{"compound": "tetragonal Re4VW4", "space_group": "I4/mmm", "method": "r²SCAN", "volume [Å³/atom]": 15}
{"compound": "Ti4MoCu", "space_group": "P4/mmm", "method": "r²SCAN", "remark": "the magnetic order is undecided", "largest atomic moment [μB]": 0.29, "magnetisation [T]": 0.13, "size of the spin polarisation at Fermi level [%]": 14, "lead of parallel spins over the best other order [meV per magnetic atom]": 0.0}